DFT results

Formula; Symmetry; Functional; Elastic shear modulus [GPa]; Young's modulus [GPa]; ν; ρ_calc [g/cc]; Bulk modulus of elasticity [GPa]; Universal anisotropy index (5G_V/G_R + K_V/K_R − 6)
BiBa3NaO6; R-3c; r2SCAN; 40.2; 104; 0.29; 6.45; 82.1; 0.10
Sc2CrTeO8; Cmmm; r2SCAN; 94.8; 245; 0.29; 4.88; 192; 2.3
In2Zn2YLa; P-3m1; r2SCAN; 45.7; 111; 0.21; 6.70; 63.0; 0.38
Al2Cu3NiHf2; P3m1; r2SCAN; 84.5; 214; 0.27; 9.29; 152; 0.10
C12H6O2S2; P21/c; r2SCAN+rVV10; 6.2; 16.2; 0.30; 1.70; 12.4; 4.9
Fe2ThSi2; I4/mmm; r2SCAN; 77.2; 192; 0.25; 8.08; 125; 0.36
AuLaSb2; I4/mmm; r2SCAN+rVV10; 36.3; 93.7; 0.29; 9.23; 73.9; 0.19
Ir2NbTiSr; I-4m2; r2SCAN; 47.0; 127; 0.35; 9.81; 137; 0.22
Nb4C2SbP; P-6m2; r2SCAN; 109; 277; 0.27; 7.70; 202; 0.12
InPt2Mg4Si; P-6m2; r2SCAN; 51.2; 131; 0.28; 7.15; 95.2; 0.45
Ga2Mg3Y; Immm; r2SCAN; 36.4; 89.2; 0.23; 3.84; 53.9; 0.19
Ir4PrB4; P42/n; r2SCAN; 89.3; 239; 0.34; 13.5; 244; 0.23
Ta5Mo3; P4/mmm; r2SCAN; 61.1; 168; 0.38; 14.6; 227; 0.84
Rh3CoZr4; Pm; r2SCAN; 47.7; 130; 0.36; 8.61; 152; 0.43
Fe4MoV5; P4/mmm; r2SCAN; 86.9; 215; 0.24; 7.28; 136; 0.11
V2MgO5; Cmcm; r2SCAN+U; 41.6; 111; 0.33; 3.39; 108; 2.0